First-principles data

crystal & symmetry & case & functional & result \\
\hline
Sr₄Au₄As₃P & Imm2, orthorhombic & ε_biax = -1% in the (001) plane & DFT-PBEsol & E(ε) − E(0) 1.183 meV per atom; direction-averaged in-plane stress σip (positive for tension) -0.776 GPa \\
Ba₃P₂O₂Se₆ & P3̄m1, trigonal & ε_biax = +1.5% in the (0001) plane & PET-OMat-S (machine-learned potential) & E(ε) − E(0) 1.617 meV per atom; direction-averaged in-plane stress σip (positive for tension) 0.577 GPa \\
ZnCd₂Se₃ & P3m1, trigonal & ε = -3% along [0001], all other strain components zero & DFT-PBEsol & E(ε) − E(0) 7.157 meV per atom; tension-positive uniaxial stress -2.948 GPa \\
NbAuAl₂ & P4/mmm, tetragonal & ε_biax = +2% in the (100) plane & PET-OMat-S (machine-learned potential) & E(ε) − E(0) 6.414 meV per atom; direction-averaged in-plane stress σip (positive for tension) 2.846 GPa \\
ZrMo₂O₈ & C2/m, monoclinic & sheared by +2.25% between the [100] and [010] axes & r2SCAN+D3(BJ) & E(ε) − E(0) 0.955 meV per atom; shear stress component 0.930 GPa \\
Mg₂Hg₂Se₃Te & P3m1, trigonal & ε_biax = +2% in the (0001) plane & DFT-r2SCAN & E(ε) − E(0) 5.631 meV per atom; direction-averaged in-plane stress σip (positive for tension) 1.495 GPa \\
TiGeSi2O8 & Immm & +0.8% biaxial strain in the (001) plane & DFT-PBEsol & E(ε) − E(0) 2.663 meV per atom; direction-averaged in-plane stress σip (positive for tension) 5.910 GPa \\
AlNbO₄ & Cmmm, orthorhombic & ε = +3% along [100], all other strain components zero & SCAN & E(ε) − E(0) 16.16 meV per atom; tension-positive uniaxial stress 17.08 GPa \\
HfTiN2O & I4mm & +1.6% biaxial strain in the (110) plane, other dimensions held & DFT-PBEsol & E(ε) − E(0) 9.819 meV per atom; direction-averaged in-plane stress σip (positive for tension) 6.381 GPa \\
ZnTe & P6422 & +2.25% uniaxial strain along [0001] & DFT-PBEsol & E(ε) − E(0) 2.669 meV per atom; tension-positive uniaxial stress 1.531 GPa \\
powellite (CaMoO₄) & - & ε_biax = +2% in the (001) plane & MACE-MPA-0 (machine-learned potential) & E(ε) − E(0) 4.324 meV per atom; direction-averaged in-plane stress σip (positive for tension) 2.377 GPa \\
SiO₂ & I4̄2d, tetragonal & +2% [110] uniaxial strain & non-SCC DFTB (tight binding) & E(ε) − E(0) 0.859 meV per atom; tension-positive uniaxial stress 0.985 GPa \\